formula & symmetry & method & remark & energy of mixing from TaMoN2 and TaWN2 in the P-6 structure [meV/atom] \\
\hline
Ta3MoW2N6 & P3 & rVV10 & doubtful: it includes the strain energy of another functional's geometry & -0.733 \\